{"compound": "CaGe2O8Pb3", "space_group": "C2", "method": "PBEsol", "remark": "doubtful: the cell and its end members may not have kept one structure", "alloy formation enthalpy from the Fddd parent compounds Ca2GeO4 and Pb2GeO4 [meV per atom]": 1.354}